Simulation summary

Crystal; Case; Functional; Remark; Result
5-layer stack of WS2 in AbA BaB CbC BaB AbA stacking; stacking written from the bottom layer up, anion sites capitalized; HSE06 on r2SCAN+rVV10 geometries; not checked against measurements; "vacuum-aligned CBM at K (top-side vacuum reference) -3.853 eV; layer-resolved CBM weight (layer 1, numbered bottom to top) 0.00 %; layer-resolved CBM weight (layer 2, numbered bottom to top) 0.00 %; layer-resolved CBM weight (layer 3, numbered bottom to top) 100 %; layer-resolved CBM weight (layer 4, numbered bottom to top) 0.00 %; layer-resolved CBM weight (layer 5, numbered bottom to top) 0.00 %"
stack of 5 WSe₂ monolayers arranged AbA, BcB, CaC, AbA, BcB from bottom to top; stacking written from the bottom layer up, anion sites capitalized; r2SCAN+rVV10; not checked against measurements; "energy of the conduction band bottom at 0.56 of the Γ-to-K line with the top-side vacuum level set to zero -3.924 eV; layer-resolved CBM weight (layer 1, numbered bottom to top) 24 %; layer-resolved CBM weight (layer 2, numbered bottom to top) 39 %; layer-resolved CBM weight (layer 3, numbered bottom to top) 26 %; layer-resolved CBM weight (layer 4, numbered bottom to top) 9 %; layer-resolved CBM weight (layer 5, numbered bottom to top) 2 %"
5-layer stack of MoS2 in AbA BcB AbA BcB CaC stacking; stacking written from the bottom layer up, anion sites capitalized; HSE06 on r2SCAN+rVV10 geometries; not checked against measurements; "vacuum-aligned CBM at K (top-side vacuum reference) -4.320 eV; layer-resolved CBM weight (layer 1, numbered bottom to top) 0.00 %; layer-resolved CBM weight (layer 2, numbered bottom to top) 0.00 %; layer-resolved CBM weight (layer 3, numbered bottom to top) 100 %; layer-resolved CBM weight (layer 4, numbered bottom to top) 0.00 %; layer-resolved CBM weight (layer 5, numbered bottom to top) 0.00 %"
a 5-layer stack of BN in Ab Bc Ca Bc Ab stacking; sites lettered from the bottom, anions in capitals; HSE06 on r2SCAN+rVV10 geometries; not checked against measurements; "M-valley conduction band edge E_c relative to the vacuum level on the upper side -1.136 eV; layer-resolved CBM weight (layer 1, numbered bottom to top) 6 %; layer-resolved CBM weight (layer 2, numbered bottom to top) 19 %; layer-resolved CBM weight (layer 3, numbered bottom to top) 49 %; layer-resolved CBM weight (layer 4, numbered bottom to top) 19 %; layer-resolved CBM weight (layer 5, numbered bottom to top) 6 %"